r²SCAN+rVV10 gives orthorhombic ordered CdTe0.25Se0.75 (Pmm2) a density of 5.66 g/cm³, a decomposition energy (negative if stable) of 8 meV atom⁻¹ and a cohesive energy per atom of 2.64 eV atom⁻¹.
r²SCAN+rVV10 gives cubic SnZr (Fm-3m) a density of 7.07 g/cm³, a cohesive energy per atom of 5.18 eV atom⁻¹ and a D(E_F) of 0.239 per eV per atom.
HSE06+D3 predicts that orthorhombic ZrAsS (Immm) has a density of 6.05 g/cm³ and a decomposition energy (negative if stable) of -74 meV atom⁻¹.
r²SCAN predicts that tetragonal ordered BeGe0.5Si0.5P2 (I-4) has a density of 2.95 g/cm³, a decomposition energy (negative if stable) of 0 meV atom⁻¹ and a cohesive energy per atom of 4.11 eV atom⁻¹.
r²SCAN gives zircon-type NbBO4 a density of 5.23 g/cm³, a decomposition energy (negative if stable) of -53 meV atom⁻¹ and a cohesive energy per atom of 6.80 eV atom⁻¹. Measurements on NbBO4 (I41/amd) find a density of 5.27 g/cm³ (zircon type, X-ray density).
r²SCAN+rVV10 gives monoclinic P2Se3 (C2/m) a density of 4.35 g/cm³, a decomposition energy (negative if stable) of 82 meV atom⁻¹ and a cohesive energy per atom of 3.03 eV atom⁻¹.
r²SCAN+U gives monoclinic MnCoBi2O6 (C2/c) a density of 8.74 g/cm³ and a decomposition energy (negative if stable) of 22 meV atom⁻¹.
r²SCAN gives Mn2FeGa3 (C2/m) a density of 7.57 g/cm³, a decomposition energy (negative if stable) of 5 meV atom⁻¹, a cohesive energy per atom of 3.47 eV atom⁻¹ and a D(E_F) of 0.34 per eV per atom.
r²SCAN+rVV10 gives orthorhombic TaCu2KSe4 (Ama2) a density of 5.43 g/cm³, a decomposition energy (negative if stable) of -2 meV atom⁻¹ and a cohesive energy per atom of 4.36 eV atom⁻¹.
r²SCAN gives Fe4AlGe (P3m1) a density of 7.28 g/cm³, a decomposition energy (negative if stable) of 100 meV atom⁻¹, a cohesive energy per atom of 4.40 eV atom⁻¹ and a D(E_F) of 0.84 per eV per atom.
r²SCAN+D4 predicts that Ge5Te6 (C2/m) (no spin) has a density of 6.31 g/cm³ and a D(E_F) of 0.546 per eV per atom.
r²SCAN predicts that MgHfF6 (Fm-3m) has a density of 4.18 g/cm³, a decomposition energy (negative if stable) of -10 meV atom⁻¹ and a cohesive energy per atom of 5.66 eV atom⁻¹.